DFT results

crystal & system & theory & remark & result \\
\hline
adsorbate-free Mo (110) facet & surface Mo atom (bonded to 10 Mo, and to Br of the adsorbate; level with the adsorbate-free surface's top heavy atom; one of 4 alike) beside reacted TiBr4 (split into Br2Ti (on Mo) and 2 × Br (on Mo)), coverage 0.89 per nm² & RPBE ΔSCF on r2SCAN+rVV10 geometries & its lab check passed, but had no case like this; other products may be lower & E$_B$(Mo 3d5/2) (E$_F$ = 0, calibrated to one experimental line) 227.71 eV; Mo 3d5/2 BE shift from the substrate signal -0.19 eV \\
F/a-SiO$_2$ at 4.1 F atoms nm⁻² & Mo atom (bonded to 4 N) of intact adsorbed Mo(NtBu)2(NMe2)2, coverage 0.69 per nm² & r2SCAN ΔSCF on r2SCAN+rVV10 geometries & its lab check passed, but had no case like this; one small patch, and a learned potential made the glass; the surface is metastable, as it has a lower form; its calibration, in a metal, may not carry over; less sure for a transition metal in a compound & Mo 3d5/2 core-level binding energy (CLBE, from the surface's pre-adsorption vacuum level, aligned to one measured peak) 236.25 eV \\